DFT results

Cr(O2)F2 (space group C2/m) by r2SCAN+rVV10 -> electron mass within layers 1.1 m_e, electron density of states mass 4.9 m_e, effective density of conduction states at 300 K 2.7e+20 per cm³, distance to the next conduction band of its spin 1.71 eV, hole mass 1.1 m_e, hole mass within layers 0.72 m_e
IrMoSe4 (space group P1) by r2SCAN+rVV10 -> electron mass within layers 2.1 m_e, electron density of states mass 5.6 m_e, effective density of conduction states at 300 K 3.3e+20 per cm³, distance to the next conduction band 0.13 eV, hole mass 1.8 m_e, hole mass within layers 1.6 m_e